First-principles data

Ruddlesden-Popper Ba2ZrO4 in I4/mmm, +4.5% shear strain between [001] and [100] by LDA → strain energy per atom 4.998 meV/atom, shear stress 2.190 GPa